r²SCAN+rVV10 gives CaSr2BaSe4 (No. 10) (at a temperature of 300 K) a median mean free path (MFP) of heat-conducting phonons of 31 nm, a thermal-conductivity-weighted median phonon group velocity of 2.1 km s⁻¹ and a median τ of heat-carrying phonons of 15 ps.
r²SCAN+rVV10 and HSE06 gives MnSrBaS3 (No. 62) a static k value of 10.7.